First-principles data

- Ti4PAsBiSb (P2/m), -3% biaxial strain in the (001) plane: HISS+SOC computed energy band gap 0.0 eV
- Hf-Sc-Ir compound HfSc$_3$Ir$_2$ (Fmm2, No. 42): HSEsol computed energy band gap 0.0 eV
- ordered MgS$_{0.6}$Se$_{0.4}$ (Cm, No. 8): HSE06 hybrid DFT maximum phonon frequency at Γ (simulation cell) 365.9 cm⁻¹
- tetraindium triselenide (In$_4$Se$_3$) (R$\bar{3}$m, No. 166): vdW-DF3-opt1 density of states N(E) averaged over approximately E$_F$ ± 0.2 eV 0.428 states/eV per atom
- strontium ruthenium mercury oxide (Sr$_2$RuHgO$_6$) (C2/m, No. 12), on the lattice of Sr2RuZnO6: HSE06 hybrid DFT maximum spin magnetic moment on a single atom 1.173 μ_B
- scandium titanium silicide (ScTi$_2$Si$_2$) (P4/mbm, No. 127): r²SCAN+SOC V/N 16 A^3/atom
- lanthanum lutetium sulfide (LaLu$_3$S$_8$) (P1, No. 1): MACE-MPA-0 (machine-learned potential) V/N 23 A^3/atom
- Sn$_2$P$_2$TeSe (Imm2, No. 44): MS2 (remark: doubtful: it includes the strain energy of another functional's geometry) ΔE$_f$ 0.1 eV atom⁻¹